When AgK₄RbO₂Te (P4/mmm, #123) is calculated with PBEsol, the elastic constant C44 is 6.99 GPa, the highest zone-centre vibration of the computed cell is 537.1 cm⁻¹, the energy of mixing from Rb5AgO2Te and K5AgO2Te in the P4/mmm structure is 0.060 meV/atom, the Poisson's ratio (Hill average) is 0.298, the longitudinal speed of sound in a polycrystal is 3.507 km/s and the transverse speed of sound in a polycrystal is 1.882 km/s.

When ScZrRu2 (P4/mmm) is calculated with MACE-MPA-0 (machine-learned potential), the elastic constant C44 is 50.39 GPa, the Poisson's ratio (Hill average) is 0.291, the longitudinal speed of sound in a polycrystal is 5.644 km/s, the transverse speed of sound in a polycrystal is 3.064 km/s and the elastic Debye temperature is 394.6 K.

We ran PET-OMAD-S (machine-learned potential) on Ga2AlBN4 (P-42m) and found that its elastic constant C44 is 177.6 GPa, its Poisson's ratio (Hill average) is 0.244, its Vickers hardness (empirical estimate) is 20.66 GPa, its longitudinal speed of sound in a polycrystal is 8.940 km/s, its transverse speed of sound in a polycrystal is 5.205 km/s and its elastic Debye temperature is 809.3 K.

When Cu₃Ag₅ (P4/mmm, #123) is calculated with EAM (force field), the elastic constant C44 is 56.31 GPa, the Poisson's ratio (Hill average) is 0.382, the longitudinal speed of sound in a polycrystal is 3.929 km/s, the transverse speed of sound in a polycrystal is 1.719 km/s and the elastic Debye temperature is 233.9 K.

When Li2TlAsBr6 (R-3) is calculated with PET-OMat-S (machine-learned potential), the elastic constant C44 is 4.99 GPa, the Poisson's ratio (Hill average) is 0.280, the longitudinal speed of sound in a polycrystal is 2.402 km/s, the transverse speed of sound in a polycrystal is 1.327 km/s and the elastic Debye temperature is 138.6 K.

We ran PBEsol on Al₂Zn₄TiSc (P4/mmm, #123) and found that its elastic constant C44 is 66.97 GPa and its largest spin moment on one atom is 0.322 μB.

We ran PBEsol on In₆ZnSiN₈ (P4̄2m, #111) and found that its elastic constant C44 is 85.95 GPa, its Poisson's ratio (Hill average) is 0.319, its longitudinal speed of sound in a polycrystal is 5.893 km/s, its transverse speed of sound in a polycrystal is 3.041 km/s and its elastic Debye temperature is 419.9 K.

When KScC2O6 (R-3) is calculated with SevenNet-0 (machine-learned potential), the elastic constant C44 is 11.35 GPa, the Poisson's ratio (Hill average) is 0.287, the longitudinal speed of sound in a polycrystal is 5.242 km/s, the transverse speed of sound in a polycrystal is 2.863 km/s and the elastic Debye temperature is 399.8 K.

When Re₅V₃ (P4/mmm, #123) is calculated with PET-OMat-S (machine-learned potential), the elastic constant C44 is 136.8 GPa, the Poisson's ratio (Hill average) is 0.294, the longitudinal speed of sound in a polycrystal is 5.445 km/s, the transverse speed of sound in a polycrystal is 2.941 km/s and the elastic Debye temperature is 402.5 K.

When AlGa₂ScN₄ (P3m1, #156) is calculated with PET-OMat-S (machine-learned potential), the elastic constant C44 is 52.18 GPa, the Poisson's ratio (Hill average) is 0.297, the longitudinal speed of sound in a polycrystal is 7.519 km/s, the transverse speed of sound in a polycrystal is 4.043 km/s and the elastic Debye temperature is 584.0 K.

We ran PET-OMat-S (machine-learned potential) on Ni₂Y₂GeSi (P6̄m2, #187) and found that its elastic constant C44 is 51.43 GPa, its Poisson's ratio (Hill average) is 0.350, its longitudinal speed of sound in a polycrystal is 4.502 km/s, its transverse speed of sound in a polycrystal is 2.163 km/s and its elastic Debye temperature is 275.4 K.

When AuRhMg₄ (P4/mmm, #123) is calculated with PET-OMAD-S (machine-learned potential), the elastic constant C44 is 60.38 GPa, the Poisson's ratio (Hill average) is 0.274, the longitudinal speed of sound in a polycrystal is 4.245 km/s, the transverse speed of sound in a polycrystal is 2.368 km/s and the elastic Debye temperature is 302.5 K.

When Al₂MgSe₄ (P4̄2m, #111) is calculated with PET-OMat-S+D3(BJ) (machine-learned potential), the elastic constant C44 is 20.76 GPa, the Poisson's ratio (Hill average) is 0.311, the longitudinal speed of sound in a polycrystal is 4.276 km/s, the transverse speed of sound in a polycrystal is 2.238 km/s and the elastic Debye temperature is 256.3 K.

When Cd2Zn4S3Se3 (P3m1) is calculated with Stillinger-Weber (force field), the elastic constant C44 is 34.29 GPa, the Poisson's ratio (Hill average) is 0.293, the longitudinal speed of sound in a polycrystal is 4.885 km/s, the transverse speed of sound in a polycrystal is 2.644 km/s and the elastic Debye temperature is 309.6 K.

When CoNbTi₄ (P4/mmm, #123) is calculated with MACE-MPA-0 (machine-learned potential) (remark: doubtful: it relaxed to a cell whose proportions differ from the given one's by over 8%), the elastic constant C44 is 29.07 GPa, the Poisson's ratio (Hill average) is 0.430, the longitudinal speed of sound in a polycrystal is 5.373 km/s, the transverse speed of sound in a polycrystal is 1.882 km/s and the elastic Debye temperature is 253.0 K.

When SrMgAu2Si2 (P-3m1) is calculated with PET-OMAD-S (machine-learned potential), the elastic constant C44 is 31.74 GPa, the Poisson's ratio (Hill average) is 0.276, the longitudinal speed of sound in a polycrystal is 4.049 km/s, the transverse speed of sound in a polycrystal is 2.253 km/s and the elastic Debye temperature is 276.3 K.